GGA-PBEsol run on Zn3CdS4 [Amm2] (remark: without LO-TO splitting) finished: highest Γ-point phonon frequency = 347 cm⁻¹